First-principles data

The reaction Si-Si + HF → Si-F + H-Si of one molecule with one Si-Si bond in amorphous SiOₓ with x = 1.5 (modelled as Si44O66) (at one 2.33 Å bond picked as typical, with the attacked Si bonded to 1 O and 3 Si, and the leaving Si to 3 O and 1 Si at angles of 105°, 110° and 115° to the bond, in the product) was studied in r²SCAN+rVV10 (remark: the glass is a bond-switching model), where its d(Si_attacked–Si_leaving) equals 3.85 Å, its Si–F distance (attacked atom to the molecule's F) equals 1.63 Å, its internuclear distance r from the transferred H to the F of the attacking molecule equals 4.21 Å and its separation between the departing silicon and the hydrogen being transferred equals 1.48 Å.
Within r²SCAN+rVV10, the reaction Si-Si + HCl → Si-Cl + H-Si of one molecule with one Si-Si bond in hydrogenated amorphous silicon carbide (SiC:H) with 42% H (modelled as Si40C44H60) (at one 2.39 Å bond picked as typical, with the attacked Si bonded to 1 H, 2 C and 1 Si, and the leaving Si to 2 C and 2 Si at angles of 95°, 115° and 130° to the bond, with the molecule beside it, before it reacts) (remark: the glass is a bond-switching model) is found to have a d(Si_attacked–Si_leaving) of 2.38 Å, a Si–Cl distance (attacked atom to the molecule's Cl) of 4.58 Å, an internuclear distance r from the transferred H to the Cl of the attacking molecule of 1.29 Å and a separation between the departing silicon and the hydrogen being transferred of 5.43 Å.